Compound  Symmetry  System  Theory  Result
Yb-Ga compound YbGa2  P6/mmm  -  r2SCAN meta-GGA  formation energy from the elements -0.6 eV/atom
HfLi2TeO6  R3  -  r2SCAN meta-GGA  ρ 6.52 g/cm3; cohesive energy 5.21 eV/atom
cesium manganese telluride (CsMnTe2)  I-4m2  -  r2SCAN meta-GGA  cell volume per atom 38 Å³/atom
hafnium beryllium silicide (HfBeSi)  P63/mmc  -  phonons alone in r²SCAN, at 300 K  electron MFP at room temperature from r²SCAN 33.8 nm
plumbous iodide  P63/mmc  carriers: holes  PBEsol, with HSE06's band energies  hole mobility along the highest-mobility axis (full matrix elements) 10 cm2/V·s; hole mobility μ_h in the ab plane 8 cm2/V·s; hole mobility parallel to the c axis of a uniaxial crystal 10 cm2/V·s; product of the hole mobility and the 3/2 power of the relative DOS effective mass 10 cm2/V·s; hole momentum relaxation time 6 fs; p-type Seebeck coefficient magnitude predicted by that model for 10¹⁸ carriers/cm³ 510 μV/K
thallium lanthanum cadmium selenide (TlLaCd2Se4)  P-3m1  -  DD-r²SCANH with spin-orbit coupling  bandgap difference (lowest direct − fundamental, DD-r2SCANH) 0.09 eV
Ti-Fe compound TiFe  Pm-3m  -  DFT (PBEsol)  smallest principal value of the phonon-limited resistivity tensor at room temperature 7.10 micro-ohm cm; ρ_max/ρ_min over crystal directions 1.00; Ziman resistivity ρ_e-ph at T = 77 K 0.58 micro-ohm cm; phonon-limited temperature coefficient of resistivity α (300 K) 0.405 % per K; Drude scattering time τ at room temperature 47.7 fs; Drude plasma frequency ω_p from PBEsol 3.80 eV
Eu-Er-Ga compound Eu3ErGa2  Pmc21  -  r2SCAN meta-GGA  cell volume per atom 29 Å³/atom